Within hybrid DFT (HSE06), the (Li_Ga–Liᵢ) defect complex in wurtzite GaN (No. 186) (charge +1, spin 1, about Cs symmetry, nucleus: Ga with 4 N at 1.91 to 1.98 Å and 1 Li at 2.63 Å, 1.98 Å from the atom with the most spin, mean of 2 alike) is found to have a CQ(⁶⁹Ga) of 22.5 MHz, a η of 0.33, a Voronoi spin population of the atom of -0.005 electrons, a local s-channel spin population (PAW-sphere projection) of -0.005 electrons, a site-projected net spin of p character (PAW sphere) of -0.009 electrons and a Nd↑ − Nd↓ in the atom's PAW sphere of 0.009 electrons.